{"formula": "ScY₄N₅", "sg": "I4/m", "xc": "hybrid DFT (HSE06)", "remark": "without LO-TO splitting", "highest phonon wavenumber at q = 0 (without LO–TO splitting) [cm^-1]": 519}
{"formula": "Hf₂Ge", "sg": "I4/mcm", "case": "+1% strain along the [110] axis, no transverse cell relaxation", "xc": "DFT (r2SCAN)", "remark": "without LO-TO splitting", "highest phonon wavenumber at q = 0 (without LO–TO splitting) [cm^-1]": 248}
{"formula": "H₂SO₄", "sg": "C2/c", "case": "at 1.5 GPa", "xc": "DFT (LDA)", "remark": "without LO-TO splitting", "highest phonon wavenumber at q = 0 (without LO–TO splitting) [cm^-1]": 2384}
{"formula": "Hf₃S₄Te₂", "sg": "C2/m", "case": "(100) plane strained biaxially by -2%", "xc": "r²SCAN+D3(BJ)", "remark": "without LO-TO splitting", "highest phonon wavenumber at q = 0 (without LO–TO splitting) [cm^-1]": 331}